| Formula | Symmetry | Case | Method | Remark | Result |
|---|---|---|---|---|---|
| the gas-phase dissociative ionization e⁻ + AsH2(OSiMe3) → AsH2 + OSiMe3⁺ (rearranged) + 2 e⁻ | - | - | r²SCAN-D4//ωB97X-D3(BJ) | not checked against measurements | reaction threshold energy from thermochemistry at 0 K 9.35 eV |
| tantalum nitride Ta2N | P-31m | vacancy-assisted Sn migration, on Ta's site, paired with a vacancy of Ta | PBEsol on r²SCAN geometries | not checked against measurements; activation energies built on it missed their lab check | Em in the (001) plane 4.09 eV; upper bound on the migration barrier for three-dimensional diffusion 4.49 eV; E_saddle,max (solute hops) − E_min (solute–vacancy pair) 1.06 eV |